Simulation summary

crystal & system & theory & remark & ¹⁷O C_Q [MHz] \\
\hline
amorphous InGaZnO4 & O atom (bonded to 2 In, 1 Ga and 1 Zn; 2.57 Å from the defect) at an O vacancy holding two H (charge +2; as one H on metal and a hydroxyl; the missing O was bonded to 3 In and 1 Zn; nearest metals Zn at 1.7 Å, In at 2.2 Å, In at 2.3 Å, In at 2.5 Å and Zn at 3.0 Å) & HSE06 on r2SCAN geometries & such values missed their lab check; a learned potential made the glass & 3.98 \\